PBEsol on HSE06 geometries predicts that the model's 3 As atoms bonded to one Al, one As, one Ga and one In in the In0.5Ga0.5As in a stack of Al2O3 on As-terminated In0.5Ga0.5As(001) (remark: atoms' shifts narrowly missed their lab check; one small model of the interface; the alloy is an ordered stand-in) has a mean initial-state As 3d binding-energy shift (relative to the mean line inside the In0.5Ga0.5As) of 0.13 eV, a lowest initial-state As 3d binding-energy shift (relative to the mean line inside the In0.5Ga0.5As) of -0.04 eV and a highest initial-state As 3d binding-energy shift (relative to the mean line inside the In0.5Ga0.5As) of 0.25 eV. PBEsol on HSE06 geometries gives the model's 40 As atoms bonded to three Ga and one Al in the Al0.25Ga0.75As in a stack of Al0.25Ga0.75As coherently grown on (001)-oriented GaAs (remark: atoms' shifts narrowly missed their lab check; one small model of the interface; the alloy is an ordered stand-in; includes this model's interface dipole) a mean initial-state As 3d binding-energy shift (relative to the mean line inside the GaAs) of -0.09 eV, a lowest initial-state As 3d binding-energy shift (relative to the mean line inside the GaAs) of -0.09 eV and a highest initial-state As 3d binding-energy shift (relative to the mean line inside the GaAs) of -0.09 eV. PBEsol on HSE06 geometries predicts that the model's 36 As atoms bonded to four Ga in the GaAs in a stack of GaAs(110) with an overlayer of HfO2 (remark: atoms' shifts narrowly missed their lab check; one small model of the interface) has a mean initial-state As 3d binding-energy shift (relative to the mean line inside the GaAs) of 0.01 eV, a lowest initial-state As 3d binding-energy shift (relative to the mean line inside the GaAs) of -0.15 eV and a highest initial-state As 3d binding-energy shift (relative to the mean line inside the GaAs) of 0.13 eV.